Crystal; Space group; System; Method; Work function Φ [eV]
L12 Au3Ni; -; (111) surface plane, 11.5 Å thick film; DFT (PBE); 5.2
RuCoPtNi; P4mm, #99; (110) surface plane, 7.4 Å thick film; DFT (PBEsol); 5.2
WMo6; C2/m, #12; (001) surface plane, 15.7 Å thick film; RPBE; 3.1
delafossite CuRhO2; R-3m; (10-10) surface, 4.4 Å film; DFT (PBEsol); 5.6